When C10H8Cl2Fe in C2/c is calculated with r2SCAN+SOC, the r2SCAN+SOC band gap is 3.02 eV.